1. C19H15N3O (P-1): r²SCAN+rVV10 mean Bader atomic volume of carbon 9.4 Å3, mean Bader atomic volume of hydrogen 6.4 Å3, mean Bader atomic volume of oxygen 15.0 Å3, mean Bader atomic volume of nitrogen 18.6 Å3